We ran DFT (PBE) on the (010) surface of MgBe3O4 [Cm] (5.7 Å film) and found that its surface energy is 0.83 J/m². When gallium substituting for cobalt (6-fold site) in pentlandite Co9S8 (1 in every 18 substituted) is calculated with PET-OMat-S (machine-learned potential), the substitution energy is 0.74 eV. We ran DFT (PBEsol) on germanium substituting for phosphorus in O4 P1 Ti1 [Cmcm] (16.7% Ge-doped) and found that its lattice constant a is 5.478 Å, its lattice constant b is 8.032 Å, its lattice constant c is 5.900 Å, its mean distance from the doped site to its 4 nearest neighbours is 1.752 Å and its change in volume per atom is 1.828 %. When the (11-20) surface of Ge1 Mg1 N2 [P3m1] (thickness t = 9.6 Å) is calculated with PET-OMat-S (machine-learned potential), the surface energy is 1.06 J/m². When the (010) surface of FeB-type ZrSi (thickness t = 3.8 Å) is calculated with DFT (PBE), the density of states within about 0.2 eV of the Fermi level is 0.593 states/eV per atom. When a neutral aluminum monovacancy in a sheet of Al2 H8 Mg1 (simulation box of 44 atoms) is calculated with DFT (PBEsol) (remark: doubtful), the electron affinity is 4.19 eV. We ran DFT (PBEsol) on the (10-10) surface of ordered Sn0.5Ge0.5 [P6_3/mmc] (thickness t = 13.3 Å) and found that its mean distance to the nearest neighbour is 2.801 Å, its distance between the film's outermost nuclei is 10.81 Å and its shortest distance between two atoms is 2.667 Å. When the (11-20) surface of Cd1 P2 Si1 [R3m] (thickness t = 7.8 Å) is calculated with DFT (PBEsol), the ionization potential is 5.18 eV.